DFT results

Q: What does PET-MAD-S 1.6 (machine-learned potential) give for Hg₄ZnS₂Te₃ in No. 160?
A: The lowest optical phonon at the zone centre (negative if imaginary) is 16.69 cm⁻¹.

Task: estimate the r²SCAN result for Ca₂ZnAs₂ in No. 36.
Answer: static permittivity 16